{"formula": "La2CuFeO6", "sg": "P21/c, #14", "xc": "r2SCAN+U", "formation energy [eV atom⁻¹]": -2.60}
{"formula": "Zr6RhPd2", "sg": "I4/mcm, #140", "xc": "r2SCAN meta-GGA", "volume per atom [Å^3/atom]": 20.0}
{"formula": "CaMn3Fe3GeP3", "sg": "P-6m2, #187", "xc": "GGA-PBE", "formation energy [eV atom⁻¹]": -0.47}
{"formula": "K4Nb2S11", "sg": "C2, #5", "xc": "HSE06 hybrid DFT", "theoretical lowest direct bandgap [eV]": 2.46}
{"formula": "CsMgAsO4", "sg": "P21/c, #14", "xc": "r2SCAN meta-GGA", "formation energy [eV atom⁻¹]": -2.14}
{"formula": "Co2OBr2", "sg": "I-4m2, #119", "xc": "r2SCAN meta-GGA", "formation energy [eV atom⁻¹]": -0.77}
{"formula": "ZrMo2O8", "sg": "Pmn21", "xc": "r2SCAN meta-GGA", "theoretical lowest direct bandgap [eV]": 3.77}
{"formula": "ZnMnO2", "sg": "P3m1, #156", "xc": "r2SCAN+U", "magnetic moment per atom [μB/atom]": 0.00}